DFT results

## Fe5B3 [I4/mcm, tetragonal]
r²SCAN results
real part of the dielectric constant at a wavelength of 633 nm: -0.87
ε2 at 633 nm: 20